Simulation summary

compound & space group & theory & net magnetic moment [μB/atom] \\
\hline
SnPaNa$_{2}$Se$_{4}$ & P2/m, monoclinic & r2SCAN+rVV10 & 0.12 \\
copper chromium disulfide & R3m, rhombohedral & DFT-r2SCAN & 0.00 \\
Zn$_{3}$Cu$_{2}$Gd & P6/mmm, hexagonal & DFT-r2SCAN & 0.00 \\
CsReBr4 & Pbca & r2SCAN+rVV10 & 0.00 \\
Cu$_{2}$Pd$_{5}$Co & I4/mmm, tetragonal & DFT-r2SCAN & 0.00 \\
TiFrSe$_{2}$ & C2/c, monoclinic & r2SCAN+rVV10 & 0.00 \\
Zn$_{2}$CuCs$_{3}$F$_{9}$ & C2/m, monoclinic & r2SCAN+U & 0.00 \\
Rb3Ce3CrSe8 & R-3m & r2SCAN+rVV10 & 0.33 \\
Ti$_{3}$MnSr$_{4}$O$_{12}$ & Im-3m, cubic & r2SCAN+U & 0.00 \\
hexagonal potassium hexafluorochromate(IV) & - & r2SCAN+U & 0.22 \\
ordered Mn$_{2}$FeSn$_{0.5}$Si$_{0.5}$ & P-4m2, tetragonal & DFT-r2SCAN & 0.03 \\
FeMgSc$_{2}$C & P4/mmm, tetragonal & DFT-r2SCAN & 0.00 \\
CrCuKF$_{6}$ & Pnma, orthorhombic & r2SCAN+U & 0.00 \\
Mo$_{2}$Br$_{8}$Cl & C2/m, monoclinic & r2SCAN+U+rVV10 & 0.00 \\
Ti4CoAg & P4/mmm & DFT-r2SCAN & 0.09 \\
Cu$_{2}$RuHf$_{3}$ & P4/mmm, tetragonal & DFT-r2SCAN & 0.00 \\
AlCoSc$_{3}$ & C2/m, monoclinic & DFT-r2SCAN & 0.00 \\
Ti3Co2Pd & P4/mmm & DFT-r2SCAN & 0.00 \\
orthorhombic copper metagermanate & - & r2SCAN+U+rVV10 & 0.00 \\
Au$_{2}$Sc$_{5}$ & Ibam, orthorhombic & DFT-r2SCAN & 0.15 \\
CoRhF6 & P-1 & r2SCAN+U & 0.00 \\
CuCeNa$_{2}$F$_{8}$ & P-1, triclinic & DFT-r2SCAN & 0.08 \\
PtNi$_{3}$Y$_{2}$Ge$_{4}$ & P-4m2, tetragonal & DFT-r2SCAN & 0.08 \\
V$_{2}$MnAg$_{2}$Te$_{6}$ & C2/m, monoclinic & r2SCAN+rVV10 & 0.67 \\
C$_{14}$H$_{32}$Cl$_{8}$Fe$_{2}$N$_{4}$O$_{6}$ & P-1, triclinic & r2SCAN+rVV10 & 0.00 \\
AlFe$_{4}$Ta & F-43m, cubic & DFT-r2SCAN & 1.28 \\
Fe3Ni12Cu & P4/mmm & DFT-r2SCAN & 1.09 \\
Rh$_{5}$NiMg$_{2}$B$_{2}$ & P4/mbm, tetragonal & DFT-r2SCAN & 0.15 \\
CsCdMnCl5 & C2/c & r2SCAN+U+rVV10 & 0.00 \\
RhSr$_{2}$BaO$_{6}$ & P2$_{1}$/c, monoclinic & DFT-r2SCAN & 0.00 \\
SnInLa$_{4}$O & Cmcm, orthorhombic & DFT-r2SCAN & 0.07 \\
SnRu$_{2}$NiSc$_{4}$ & R-3m, rhombohedral & DFT-r2SCAN & 0.09 \\